Calculated properties

When hexagonal cobalt selenide CoSe (P63/mmc) is calculated with DFT (LDA) (remark: doubtful), the magnetic moment per atom is 0.00 Bohr magnetons per atom.

We ran DFT-PBEsol on hexagonal Mn2NAs (P-6m2) and found that its magnetic moment per atom is 0.49 Bohr magnetons per atom.

When orthorhombic tungsten titanium vanadium oxide WTi2VO8 (Cmm2) is calculated with DFT-PBEsol, the magnetic moment per atom is 0.20 Bohr magnetons per atom.

When Cs4Mn3NiF12 (R-3m) is calculated with PBE+U, the magnetic moment per atom is 0.35 Bohr magnetons per atom.

When Ti2MoFe (P2/m) is calculated with DFT-PBE, the magnetic moment per atom is 0.10 Bohr magnetons per atom.

When rhombohedral silver manganese chromium oxide Ag2MnCr3O8 (R3m) is calculated with PBE+U, the magnetic moment per atom is 0.93 Bohr magnetons per atom.

When hexagonal Fe2Se3O9 (P63/m) ([0001] axis strained uniaxially by +3%) is calculated with DFT-r2SCAN (remark: not the ground state), the magnetic moment per atom is 0.71 Bohr magnetons per atom.

We ran PBE+U on monoclinic Cr4Bi2O9F2 (C2/m) and found that its magnetic moment per atom is 0.59 Bohr magnetons per atom.

When orthorhombic Fe3Pt2Ni7 intermetallic (Pmmm) is calculated with DFT-PBE, the magnetic moment per atom is 1.18 Bohr magnetons per atom.

When orthorhombic potassium lithium iron oxide KLi2FeO3 (Cmcm) is calculated with DFT-r2SCAN, the magnetic moment per atom is 0.00 Bohr magnetons per atom.

When CoNi3Cu2Sn2 (Pm) (+0.8% biaxial strain in the (010) plane) is calculated with DFT-PBEsol, the magnetic moment per atom is 0.06 Bohr magnetons per atom.

We ran rev-vdW-DF2 on hexagonal molybdenum vanadium sulfide MoVS4 (P-6m2) (under biaxial strain of +2% in the (0001) plane) and found that its magnetic moment per atom is 0.13 Bohr magnetons per atom.